Calculated properties

HfZrO4 in Pc was studied in DFT (PBE), where its mean separation ⟨d⟩ between zirconium and its 7 closest neighbors equals 2.172 angstrom.